ordered Sn0.5Si0.5O2 (space group No. 20)
functional: PBE+D3(BJ)
directional harmonic mean hole mass ⟨1/m_h*⟩⁻¹: 3.944 m₀

ordered Ge0.5Si0.5P (space group No. 156), 2 GPa
functional: rVV10
directional harmonic mean hole mass ⟨1/m_h*⟩⁻¹: 0.377 m₀

MgBiSbSe4 (space group No. 12)
functional: GGA-PBEsol
remark: doubtful: the differences between the cells may be largely numerical noise or rounding
directional harmonic mean hole mass ⟨1/m_h*⟩⁻¹: 1.040 m₀

InTaO4 (space group No. 115)
functional: GGA-PBEsol
directional harmonic mean hole mass ⟨1/m_h*⟩⁻¹: 1.512 m₀

BaAl2TiO6 (space group No. 123)
functional: GGA-PBEsol
directional harmonic mean hole mass ⟨1/m_h*⟩⁻¹: 1.787 m₀

Sc2Ga2AlN5 (space group No. 12)
functional: mBJ
directional harmonic mean hole mass ⟨1/m_h*⟩⁻¹: 0.701 m₀

ScInGaN3 (space group No. 156)
functional: GGA-PBEsol
remark: doubtful
directional harmonic mean hole mass ⟨1/m_h*⟩⁻¹: 0.681 m₀

Sc2In2AlN5 (space group Imm2)
functional: DFT-LDA
remark: doubtful
directional harmonic mean hole mass ⟨1/m_h*⟩⁻¹: 0.440 m₀

InAl3O6 (space group Cm), -0.75% biaxial strain in the (100) plane
functional: WC
directional harmonic mean hole mass ⟨1/m_h*⟩⁻¹: 2.946 m₀

cubic SrTiO3 (space group Pm-3m), at 4.5 GPa
functional: GGA-PBE
remark: doubtful
directional harmonic mean hole mass ⟨1/m_h*⟩⁻¹: 1.131 m₀

Te3MoO12 (space group No. 83)
functional: GGA-PBE
remark: doubtful
directional harmonic mean hole mass ⟨1/m_h*⟩⁻¹: 1.642 m₀

In2VPO8 (space group Amm2), +3.6% biaxial strain in the (001) plane
functional: r²SCAN
directional harmonic mean hole mass ⟨1/m_h*⟩⁻¹: 1.647 m₀
E_strained − E_unstrained: 19.85 meV atom⁻¹
avg. in-plane stress (+ = tension): 6.830 GPa